1. BaCaSc4O8 [F-43m]: OFR2 average electron effective mass 0.87 m₀
2. NaHSe [P4mm]: HSE06+D3(BJ) calculated band gap 2.84 eV